PET-OMat-S (machine-learned potential) gives the point defect Mo$_{\mathrm{Cr}}$ in tetragonal NbCrPt$_6$ (P4/mmm) (on 1 of 4 sublattice sites) a substitution energy of 0.58 eV.